DFT results

Compound, Space group, System, Functional, Work function Φ [eV]
ZrCo2Al, Fm-3m, "(110) surface, 10.6 Å film", PBEsol, 4.16
(100) Mo4Cr3 surface, I4/mmm, 7.5-Å-thick slab, r2SCAN+rVV10, 4.15